First-principles data

## breaking of the Si-N bond by H$_2$PO$_4$⁻(aq) in SiN_x modeled as the cluster Si(NH$_2$)$_2$(OH)-NH$_2$, 3 further explicit waters, etchant at 1 mol/L, associative path
ωB97M-V/SMD//B3LYP-D4 results
remark: this method missed its lab check
E$_{el}$(reactant complex) − E$_{el}$(separated reactants): -59.5 kJ mol⁻¹
electronic energy of the first transition state (Si-O bond formation) relative to the separated reactants: -39.7 kJ mol⁻¹
electronic energy of the adduct intermediate relative to the separated reactants: -103.7 kJ mol⁻¹
relative electronic energy of TS2 (Si-N scission, separated reactants as zero): -72.8 kJ mol⁻¹
relative electronic energy of the product complex (separated reactants set to zero): -153.5 kJ mol⁻¹